Calculated properties

Task: estimate the r2SCAN+rVV10 result for Ge3PO4F3 [R3, #146].
Answer: mean electron effective mass 1.09 electron masses

Q: What does TASK give for rhombohedral ScCuO2 (under biaxial strain of +1.5% in the (11-20) plane)?
A: The mean electron effective mass is 0.77 electron masses.

Q: What does GGA-PBEsol give for SiGeS4 [C2]?
A: The mean electron effective mass is 1.04 electron masses.

Q: What does GGA-PBEsol give for InAsO4 (indium arsenate) [P21/c, #14]?
A: The mean electron effective mass is 0.20 electron masses.

Q: What does GGA-PBEsol give for Al6N5As [R3, #146]?
A: The mean electron effective mass is 0.24 electron masses.

Task: estimate the TASK result for Cs2CuAuCl2Br4 [I4/mmm] (-2% uniaxial strain along [100]).
Answer: mean electron effective mass 0.36 electron masses

Task: estimate the HSE06+D3 result for CBr3F3Si [C2/m, #12].
Answer: mean electron effective mass 1.48 electron masses

Task: estimate the HLE16 result for Cu2CdSnSeS3 [P1, #1].
Answer: mean electron effective mass 0.21 electron masses